Computed values

compound & system & method & remark & result \\
\hline
(CH₃)₂NNH₂* dissociation into N(CH₃)₂* and NH₂* on Ru(0001) with 9.8 preadsorbed NH per nm² & in-plane cell area 1.02 nm² & harmonic transition-state theory on r2SCAN+rVV10//rev-vdW-DF2 & the same calculation in rev-vdW-DF2 missed its lab check on clean surfaces' barriers; the layer rearranges into a higher form than its reference, and a lower one may exist; may be too fast, as any rise to the separated fragments isn't counted & log10 of the rate constant of the forward reaction in s⁻¹ at 200 °C 4.9; log10 of the rate constant of the forward reaction in s⁻¹ at 300 °C 5.9; log10 of the rate constant of the forward reaction in s⁻¹ at 400 °C 6.7 \\
H–Si bond scission of SiH* to H* + Si* over Rh(100) & - & harmonic transition-state theory on rev-vdW-DF2 & this method missed its lab check on barriers; the saddle is mainly another motion than the bond's breaking & log10 of the rate constant of the forward reaction in s⁻¹ at 200 °C 7.6; log10 of the rate constant of the forward reaction in s⁻¹ at 300 °C 8.5; log10 of the rate constant of the forward reaction in s⁻¹ at 400 °C 9.2; base-10 logarithm of the per-site reverse rate constant in s⁻¹ at 300 °C and unit coverages 6.2 \\